Calculated properties

Hf3S3Se2Te, neutral S antisite on the Se site (S_Se) (site 1 of 2) in a sheet, 27-atom supercell, referenced to the pure elements
functional: DFT (PBEsol)
formation energy E_f: -0.45 eV

CuGa2Te4 (P-42m, no. 111), neutral Ga antisite on the Cu site (Ga_Cu), 28-atom supercell, referenced to the pure elements
functional: r2SCAN meta-GGA
formation energy E_f: -1.07 eV